Task: estimate the r²SCAN+D4 result for cesium at the potassium position (CsK) in K₂P₂O₅F₂ (C2/c) (1 in every 8 substituted) (remark: doubtful: the cell isn't fully relaxed).
Answer: computed largest gap near E_F 5.941 eV and computed HOMO-LUMO gap 5.941 eV